When CaAsS₃ in #148 is calculated with r2SCAN+D3(BJ), the E_f is -1.07 eV/atom.